First-principles data

crystal, symmetry, theory, result
orthorhombic MgSi (magnesium silicide), Cmcm, DFT (r2SCAN), silicon 3p occupation number per atom 3.6; barycentre of the filled part of the Si 3p band referenced to the Fermi energy -3.78 eV
cubic As1 K3 Se3, P213, r²SCAN+rVV10, potassium 3p occupation number per atom 6.0; DOS-weighted average of E − E_VBM over occupied K 3p states -13.18 eV; arsenic 4s occupation number per atom 1.8; DOS-weighted average of E − E_VBM over occupied As 4s states -10.20 eV; arsenic 4p occupation number per atom 2.9; selenium 4p occupation number per atom 4.9
monoclinic Na3Sc2PuSe6 (sodium scandium plutonium selenide), C2/m, DFT (r2SCAN), scandium 3d occupation number per atom 1.6; plutonium 6d occupation number per atom 2.1; plutonium 5f occupation number per atom 5.3; DOS-weighted average of E − E_VBM over occupied Pu 5f states -0.61 eV; selenium 4p occupation number per atom 4.8; DOS-weighted average of E − E_VBM over occupied Se 4p states -2.61 eV
monoclinic Sc3PtSn3 intermetallic, C2/m, DFT (r2SCAN), scandium 3d occupation number per atom 1.9; barycentre of the filled part of the Sc 3d band referenced to the Fermi energy -1.72 eV; platinum 5d occupation number per atom 9.0; barycentre of the filled part of the Pt 5d band referenced to the Fermi energy -3.87 eV; tin 5s occupation number per atom 1.4; barycentre of the filled part of the Sn 5s band referenced to the Fermi energy -7.84 eV
monoclinic RbTl2RuF8 (rubidium thallium ruthenium fluoride), P2/m, DFT (r2SCAN), ruthenium 4d occupation number per atom 5.2; DOS-weighted average of E − E_VBM over occupied Ru 4d states -5.52 eV; fluorine 2p occupation number per atom 5.5; DOS-weighted average of E − E_VBM over occupied F 2p states -3.85 eV
cubic Y3Co4Si4 (yttrium cobalt silicide), I-43m, DFT (r2SCAN), yttrium 4d occupation number per atom 2.2; barycentre of the filled part of the Y 4d band referenced to the Fermi energy -2.98 eV; cobalt 3d occupation number per atom 7.9; barycentre of the filled part of the Co 3d band referenced to the Fermi energy -2.29 eV; silicon 3p occupation number per atom 3.0; barycentre of the filled part of the Si 3p band referenced to the Fermi energy -3.50 eV
orthorhombic Ba5Pt intermetallic, Pmma, DFT (r2SCAN), barium 5p occupation number per atom 6.0; barycentre of the filled part of the Ba 5p band referenced to the Fermi energy -14.53 eV; platinum 5d occupation number per atom 9.5; barycentre of the filled part of the Pt 5d band referenced to the Fermi energy -2.75 eV
Ca2Zn4GeSi3, P-4m2, DFT (r2SCAN), zinc 3d occupation number per atom 9.9; barycentre of the filled part of the Zn 3d band referenced to the Fermi energy -8.08 eV; germanium 4s occupation number per atom 1.7; barycentre of the filled part of the Ge 4s band referenced to the Fermi energy -8.73 eV; germanium 4p occupation number per atom 3.4; barycentre of the filled part of the Ge 4p band referenced to the Fermi energy -3.85 eV
C12H12Br2CdN4O6, Fdd2, r²SCAN+rVV10, cadmium 4d occupation number per atom 10; DOS-weighted average of E − E_VBM over occupied Cd 4d states -6.75 eV; carbon 2p occupation number per atom 2.7; DOS-weighted average of E − E_VBM over occupied C 2p states -5.00 eV; oxygen 2p occupation number per atom 4.4; DOS-weighted average of E − E_VBM over occupied O 2p states -3.26 eV
Cr2AsP, Pmmn, DFT (r2SCAN), chromium 3d occupation number per atom 5.0; barycentre of the filled part of the Cr 3d band referenced to the Fermi energy -2.80 eV; arsenic 4s occupation number per atom 1.6; barycentre of the filled part of the As 4s band referenced to the Fermi energy -11.63 eV; arsenic 4p occupation number per atom 3.8; barycentre of the filled part of the As 4p band referenced to the Fermi energy -3.71 eV
orthorhombic La2Pt3P (lanthanum platinum phosphide), Fmmm, DFT (r2SCAN), lanthanum 5d occupation number per atom 2.0; barycentre of the filled part of the La 5d band referenced to the Fermi energy -3.14 eV; lanthanum 4f occupation number per atom 0.2; barycentre of the filled part of the La 4f band referenced to the Fermi energy -2.37 eV; platinum 5d occupation number per atom 8.9; barycentre of the filled part of the Pt 5d band referenced to the Fermi energy -3.56 eV
orthorhombic ordered RhGe0.5Si0.5, Pmn21, DFT (r2SCAN), silicon 3p occupation number per atom 2.6; barycentre of the filled part of the Si 3p band referenced to the Fermi energy -4.09 eV
rhombohedral Ba2ZrW2N6 (barium zirconium tungsten nitride), R-3m, DFT (r2SCAN), barium 5p occupation number per atom 6.0; DOS-weighted average of E − E_VBM over occupied Ba 5p states -12.59 eV; zirconium 4d occupation number per atom 1.9; DOS-weighted average of E − E_VBM over occupied Zr 4d states -3.25 eV; tungsten 5d occupation number per atom 3.9; DOS-weighted average of E − E_VBM over occupied W 5d states -3.20 eV
rhombohedral CaYMg2Au4 intermetallic, R-3m, DFT (r2SCAN), yttrium 4d occupation number per atom 2.5; barycentre of the filled part of the Y 4d band referenced to the Fermi energy -2.78 eV; gold 5d occupation number per atom 9.8; barycentre of the filled part of the Au 5d band referenced to the Fermi energy -4.80 eV
tetragonal Ba2ZnGa3Sn4 intermetallic, P-4m2, DFT (r2SCAN), gallium 4p occupation number per atom 2.3; barycentre of the filled part of the Ga 4p band referenced to the Fermi energy -3.74 eV; tin 5s occupation number per atom 1.4; barycentre of the filled part of the Sn 5s band referenced to the Fermi energy -7.45 eV; tin 5p occupation number per atom 3.0; barycentre of the filled part of the Sn 5p band referenced to the Fermi energy -2.97 eV
monoclinic Cs1 H4 N1 O1, P21/c, r²SCAN+rVV10, hydrogen 1s occupation number per atom 0.4; DOS-weighted average of E − E_VBM over occupied H 1s states -5.74 eV